{"compound": "amorphous 3:2:1 indium-gallium-zinc oxide", "system": "O atom (bonded to 3 In and 2 Zn; 3.43 Å from the defect) at interstitial H (charge +1; as a hydroxyl; nearest metals Ga at 2.4 Å, Zn at 2.7 Å, In at 2.7 Å, Ga at 2.8 Å and In at 3.2 Å)", "method": "DFT (r2SCAN)", "remark": "such values missed their lab check; a learned potential made the glass", "C_Q(¹⁷O) [MHz]": -3.20, "electric field gradient asymmetry parameter": 0.19}
{"compound": "amorphous 3:1:2 indium-gallium-zinc oxide", "system": "O atom (neighbours Ga at 1.85 Å (which has 4 O), Zn at 1.95 Å (5 O), Zn at 2.08 Å (5 O), Zn at 2.43 Å (4 O); 2.82 Å from the defect) at an O vacancy holding two H (charge 0; as two H on metals; the missing O was bonded to 2 In, 1 Ga and 1 Zn; nearest metals In at 2.0 Å, In at 2.2 Å, Ga at 2.3 Å, Zn at 2.8 Å and Ga at 3.3 Å)", "method": "LAK on r2SCAN geometries", "remark": "such values missed their lab check; a learned potential made the glass; includes a lasting rearrangement of the glass; the sign means little, as η is near 1", "C_Q(¹⁷O) [MHz]": -3.22, "electric field gradient asymmetry parameter": 0.91}
{"compound": "amorphous In-Ga-Zn oxide (In:Ga:Zn = 2:3:1)", "system": "O atom (bonded to 2 In and 2 Ga; 3.18 Å from the defect) at an O vacancy (charge 0; the missing O was bonded to 2 In and 2 Ga; nearest metals In at 1.9 Å, Ga at 1.9 Å, Ga at 2.4 Å, In at 2.4 Å and In at 3.6 Å)", "method": "LAK on r2SCAN geometries", "remark": "such values missed their lab check; a learned potential made the glass; the sign means little, as η is near 1", "C_Q(¹⁷O) [MHz]": 2.46}
{"compound": "non-crystalline In-Ga oxide of metal composition In:Ga = 1:2", "system": "O atom (bonded to 3 In and 1 Ga at 1.84 to 2.53 Å), defect-free, quenched sample 4", "method": "DFT (r2SCAN)", "remark": "such values missed their lab check; a learned potential made the glass", "C_Q(¹⁷O) [MHz]": -1.60, "electric field gradient asymmetry parameter": 0.79}
{"compound": "non-crystalline Ga2O3", "system": "O atom (bonded to 3 Ga; 2.68 Å from the defect) at an O vacancy holding two H (charge 0; as two H on metals; the missing O was bonded to 3 Ga; nearest metals Ga at 1.8 Å, Ga at 1.9 Å, Ga at 2.0 Å, Ga at 2.8 Å and Ga at 3.2 Å)", "method": "HSE06 on r2SCAN geometries", "remark": "such values missed their lab check; a learned potential made the glass", "C_Q(¹⁷O) [MHz]": 4.73}
{"compound": "amorphous 3:1:1 indium-gallium-zinc oxide", "system": "O atom (bonded to 1 In and 2 Zn; 3.22 Å from the defect) at interstitial H (charge -1; as H on metal; nearest metals In at 1.9 Å, In at 1.9 Å, Ga at 3.2 Å, Ga at 3.3 Å and Ga at 3.3 Å)", "method": "HSE06 on r2SCAN geometries", "remark": "such values missed their lab check; a learned potential made the glass; usually not the lowest form at this charge", "C_Q(¹⁷O) [MHz]": 5.23}
{"compound": "amorphous 1:3:2 indium-gallium-zinc oxide", "system": "O atom (bonded to 2 Ga and 2 Zn; to 2 Ga and 1 Zn without the defect; 3.92 Å from the defect) at an O vacancy holding two H (charge +2; as one H on metal and a hydroxyl; the missing O was bonded to 2 Ga and 2 Zn; nearest metals Zn at 1.5 Å, Ga at 1.9 Å, Zn at 2.2 Å, Ga at 2.3 Å and Ga at 3.3 Å)", "method": "HSE06 on r2SCAN geometries", "remark": "such values missed their lab check; a learned potential made the glass", "C_Q(¹⁷O) [MHz]": 2.49}
{"compound": "amorphous In-Ga-Zn oxide (In:Ga:Zn = 10:1:1)", "system": "O atom (bonded to 4 In at 2.07 to 2.30 Å), defect-free, quenched sample 5", "method": "DFT (r2SCAN)", "remark": "such values missed their lab check; a learned potential made the glass", "C_Q(¹⁷O) [MHz]": -2.66, "electric field gradient asymmetry parameter": 0.78}
{"compound": "amorphous 5:1:6 indium-gallium-zinc oxide", "system": "O atom (bonded to 2 In and 2 Zn; 3.75 Å from the defect) at interstitial H (charge -1; as a hydroxyl; nearest metals Ga at 2.4 Å, In at 2.5 Å, Ga at 2.5 Å, Zn at 2.6 Å and Zn at 2.6 Å)", "method": "HSE06 on r2SCAN geometries", "remark": "such values missed their lab check; a learned potential made the glass; it may ionize in a larger cell; metals trap two of the electrons, and in HSE06 such forms are almost never as stable as charge +1; includes a lasting rearrangement of the glass", "C_Q(¹⁷O) [MHz]": 3.89}
{"compound": "non-crystalline In-Zn oxide of metal composition In:Zn = 1:5", "system": "O atom (bonded to 3 Zn; to 4 Zn without the defect; 2.07 Å from the defect) at interstitial H (charge -1; as a hydroxyl; nearest metals Zn at 2.4 Å, Zn at 2.4 Å, Zn at 2.5 Å, Zn at 2.6 Å and Zn at 2.6 Å)", "method": "LAK on r2SCAN geometries", "remark": "such values missed their lab check; a learned potential made the glass; it may ionize in a larger cell; metals trap two of the electrons, and in HSE06 such forms are almost never as stable as charge +1; includes a lasting rearrangement of the glass", "C_Q(¹⁷O) [MHz]": 3.04}
{"compound": "amorphous In-Ga oxide (In:Ga = 1:5)", "system": "O atom (of a hydroxyl; neighbours Ga at 1.88 Å (which has 4 O), Ga at 1.89 Å (5 O); H at 1.043 Å; 1.04 Å from the defect) at interstitial H (charge +1; as a hydroxyl; nearest metals Ga at 2.3 Å, Ga at 2.6 Å, Ga at 2.8 Å, Ga at 2.8 Å and Ga at 2.8 Å)", "method": "HSE06 on r2SCAN geometries", "remark": "such values missed their lab check; a learned potential made the glass", "C_Q(¹⁷O) [MHz]": 5.01, "electric field gradient asymmetry parameter": 0.43}
{"compound": "amorphous In-Ga-Zn oxide (In:Ga:Zn = 2:1:1)", "system": "O atom (bonded to 3 In and 1 Zn; 2.75 Å from the defect) at an O vacancy (charge +2; the missing O was bonded to 2 In and 1 Ga; nearest metals In at 2.0 Å, In at 2.3 Å, Ga at 2.5 Å, In at 3.1 Å and In at 3.4 Å)", "method": "LAK on r2SCAN geometries", "remark": "such values missed their lab check; a learned potential made the glass; includes a lasting rearrangement of the glass", "C_Q(¹⁷O) [MHz]": -1.47}
{"compound": "non-crystalline Ga-Zn oxide of metal composition Ga:Zn = 5:1", "system": "O atom (bonded to 2 Ga and 1 Zn; 3.11 Å from the defect) at interstitial H (charge +1; as a hydroxyl; nearest metals Ga at 2.3 Å, Ga at 2.4 Å, Ga at 2.7 Å, Ga at 2.9 Å and Ga at 3.1 Å)", "method": "LAK on r2SCAN geometries", "remark": "such values missed their lab check; a learned potential made the glass", "C_Q(¹⁷O) [MHz]": 5.49}
{"compound": "amorphous Ga-Zn oxide (Ga:Zn = 2:1)", "system": "O atom (bonded to 3 Ga; 3.63 Å from the defect) at an O vacancy (charge +2; the missing O was bonded to 2 Ga and 1 Zn; nearest metals Zn at 2.2 Å, Ga at 2.9 Å, Ga at 3.4 Å, Ga at 3.4 Å and Zn at 3.4 Å)", "method": "DFT (r2SCAN)", "remark": "such values missed their lab check; a learned potential made the glass; includes a lasting rearrangement of the glass", "C_Q(¹⁷O) [MHz]": 5.96, "electric field gradient asymmetry parameter": 0.42}
{"compound": "amorphous 4:1:1 indium-gallium-zinc oxide", "system": "O atom (bonded to 2 In, 1 Ga and 1 Zn; 3.99 Å from the defect) at interstitial H (charge -1; as a hydroxyl; nearest metals In at 2.6 Å, In at 2.7 Å, In at 2.8 Å, Zn at 3.2 Å and In at 3.2 Å)", "method": "HSE06 on r2SCAN geometries", "remark": "such values missed their lab check; a learned potential made the glass; it may ionize in a larger cell; metals trap two of the electrons, and in HSE06 such forms are almost never as stable as charge +1", "C_Q(¹⁷O) [MHz]": -3.49}
{"compound": "non-crystalline In-Ga oxide of metal composition In:Ga = 3:1", "system": "O atom (bonded to 4 In; 2.94 Å from the defect) at interstitial H (charge -1; as a hydroxyl; nearest metals In at 2.6 Å, In at 2.6 Å, In at 3.0 Å, In at 3.0 Å and Ga at 3.2 Å)", "method": "HSE06 on r2SCAN geometries", "remark": "such values missed their lab check; a learned potential made the glass; it may ionize in a larger cell; metals trap two of the electrons, and in HSE06 such forms are almost never as stable as charge +1; includes a lasting rearrangement of the glass", "C_Q(¹⁷O) [MHz]": -2.38}
{"compound": "non-crystalline In-Ga oxide of metal composition In:Ga = 2:1", "system": "O atom (bonded to 3 In and 1 Ga at 1.86 to 2.38 Å), defect-free, quenched sample 8", "method": "DFT (r2SCAN)", "remark": "such values missed their lab check; a learned potential made the glass; the sign means little, as η is near 1", "C_Q(¹⁷O) [MHz]": 2.24, "electric field gradient asymmetry parameter": 0.99}
{"compound": "non-crystalline Ga-Zn oxide of metal composition Ga:Zn = 1:2", "system": "O atom (bonded to 1 Ga and 2 Zn at 1.80 to 1.95 Å), defect-free, quenched sample 6", "method": "HSE06 on r2SCAN geometries", "remark": "such values missed their lab check; a learned potential made the glass", "C_Q(¹⁷O) [MHz]": 4.25}
{"compound": "amorphous In-Ga-Zn oxide (In:Ga:Zn = 1:4:1)", "system": "O atom (neighbours Ga at 1.82 Å (which has 3 O), Ga at 1.86 Å (5 O), Zn at 2.02 Å (5 O); 2.86 Å from the defect) at interstitial H (charge -1; as H on metal; nearest metals Ga at 1.6 Å, Zn at 1.8 Å, Ga at 2.8 Å, Ga at 2.9 Å and In at 3.1 Å)", "method": "DFT (r2SCAN)", "remark": "such values missed their lab check; a learned potential made the glass; usually not the lowest form at this charge; includes a lasting rearrangement of the glass; the sign means little, as η is near 1", "C_Q(¹⁷O) [MHz]": 5.15, "electric field gradient asymmetry parameter": 0.89}
{"compound": "amorphous 1:1:2 indium-gallium-zinc oxide", "system": "O atom (bonded to 2 In and 2 Zn at 1.90 to 2.24 Å), defect-free, quenched sample 8", "method": "DFT (r2SCAN)", "remark": "such values missed their lab check; a learned potential made the glass", "C_Q(¹⁷O) [MHz]": 2.48, "electric field gradient asymmetry parameter": 0.07}
{"compound": "non-crystalline In-Zn oxide of metal composition In:Zn = 2:1", "system": "O atom (bonded to 3 In and 1 Zn at 2.09 to 2.28 Å), defect-free, quenched sample 7", "method": "HSE06 on r2SCAN geometries", "remark": "such values missed their lab check; a learned potential made the glass", "C_Q(¹⁷O) [MHz]": 2.23}
{"compound": "non-crystalline Ga-Zn oxide of metal composition Ga:Zn = 1:1", "system": "O atom (bonded to 2 Ga and 1 Zn at 1.83 to 1.90 Å), defect-free, quenched sample 4", "method": "DFT (r2SCAN)", "remark": "such values missed their lab check; a learned potential made the glass", "C_Q(¹⁷O) [MHz]": 5.05, "electric field gradient asymmetry parameter": 0.32}
{"compound": "amorphous In-Ga-Zn oxide (In:Ga:Zn = 5:1:3)", "system": "O atom (bonded to 3 In and 1 Zn; 3.59 Å from the defect) at interstitial H (charge -1; as a hydroxyl; nearest metals In at 2.5 Å, In at 2.5 Å, Zn at 2.5 Å, In at 2.6 Å and In at 2.7 Å)", "method": "LAK on r2SCAN geometries", "remark": "such values missed their lab check; a learned potential made the glass; it may ionize in a larger cell; metals trap two of the electrons, and in HSE06 such forms are almost never as stable as charge +1; includes a lasting rearrangement of the glass", "C_Q(¹⁷O) [MHz]": -2.33}
{"compound": "non-crystalline In-Zn oxide of metal composition In:Zn = 1:1", "system": "O atom (bonded to 1 In and 3 Zn at 1.99 to 2.10 Å), defect-free, quenched sample 7", "method": "DFT (r2SCAN)", "remark": "such values missed their lab check; a learned potential made the glass; the sign means little, as η is near 1", "C_Q(¹⁷O) [MHz]": 2.79, "electric field gradient asymmetry parameter": 0.94}
{"compound": "amorphous 2:1:3 indium-gallium-zinc oxide", "system": "O atom (bonded to 1 In and 3 Zn at 1.94 to 2.21 Å), defect-free, quenched sample 7", "method": "DFT (r2SCAN)", "remark": "such values missed their lab check; a learned potential made the glass", "C_Q(¹⁷O) [MHz]": -2.07, "electric field gradient asymmetry parameter": 0.63}
{"compound": "non-crystalline In-Ga oxide of metal composition In:Ga = 1:1", "system": "O atom (bonded to 4 Ga; 3.18 Å from the defect) at an O vacancy (charge +2; the missing O was bonded to 1 In and 2 Ga; nearest metals In at 2.4 Å, Ga at 2.9 Å, In at 3.3 Å, Ga at 3.4 Å and Ga at 3.5 Å)", "method": "HSE06 on r2SCAN geometries", "remark": "such values missed their lab check; a learned potential made the glass; includes a lasting rearrangement of the glass", "C_Q(¹⁷O) [MHz]": -3.91}
{"compound": "amorphous 1:2:1 indium-gallium-zinc oxide", "system": "O atom (bonded to 1 Ga and 3 Zn; 3.26 Å from the defect) at an O vacancy (charge 0; the missing O was bonded to 2 Ga and 2 Zn; nearest metals Ga at 1.3 Å, Zn at 1.8 Å, Zn at 2.0 Å, Ga at 2.4 Å and Ga at 3.2 Å)", "method": "HSE06 on r2SCAN geometries", "remark": "such values missed their lab check; a learned potential made the glass; includes a lasting rearrangement of the glass", "C_Q(¹⁷O) [MHz]": -3.17}
{"compound": "non-crystalline Ga-Zn oxide of metal composition Ga:Zn = 1:5", "system": "O atom (bonded to 1 Ga and 3 Zn; 2.69 Å from the defect) at an O vacancy (charge +2; the missing O was bonded to 1 Ga and 2 Zn; nearest metals Ga at 2.4 Å, Zn at 2.7 Å, Zn at 2.7 Å, Zn at 2.7 Å and Zn at 2.8 Å)", "method": "HSE06 on r2SCAN geometries", "remark": "such values missed their lab check; a learned potential made the glass", "C_Q(¹⁷O) [MHz]": -2.58}
{"compound": "non-crystalline In-Zn oxide of metal composition In:Zn = 1:3", "system": "O atom (bonded to 1 In and 3 Zn; 3.84 Å from the defect) at an O vacancy with one H 3.4 Å away (charge -1; as H on metal; the missing O was bonded to 4 Zn; the metals nearest to the vacant site are In at 1.8 Å, Zn at 1.9 Å, Zn at 1.9 Å, Zn at 2.7 Å and Zn at 3.1 Å)", "method": "DFT (r2SCAN)", "remark": "such values missed their lab check; a learned potential made the glass; it may ionize in a larger cell; metals trap two of the electrons, and in HSE06 such forms are almost never as stable as charge +1", "C_Q(¹⁷O) [MHz]": 3.02, "electric field gradient asymmetry parameter": 0.10}
{"compound": "amorphous In-Ga-Zn oxide (In:Ga:Zn = 1:3:6)", "system": "O atom (bonded to 1 In, 1 Ga and 2 Zn; to 1 Ga and 2 Zn without the defect; 3.56 Å from the defect) at interstitial H (charge -1; as a hydroxyl; nearest metals Zn at 2.5 Å, Zn at 2.6 Å, In at 2.7 Å, In at 2.8 Å and In at 3.1 Å)", "method": "DFT (r2SCAN)", "remark": "such values missed their lab check; a learned potential made the glass; metals trap two of the electrons, and in HSE06 such forms are almost never as stable as charge +1", "C_Q(¹⁷O) [MHz]": 3.05, "electric field gradient asymmetry parameter": 0.79}
{"compound": "amorphous In2O3", "system": "O atom (bonded to 3 In; 3.78 Å from the defect) at an O vacancy holding two H (charge +2; as one H on metal and a hydroxyl; the missing O was bonded to 4 In; nearest metals In at 2.0 Å, In at 2.3 Å, In at 2.4 Å, In at 2.9 Å and In at 4.0 Å)", "method": "HSE06 on r2SCAN geometries", "remark": "such values missed their lab check; a learned potential made the glass", "C_Q(¹⁷O) [MHz]": 4.21}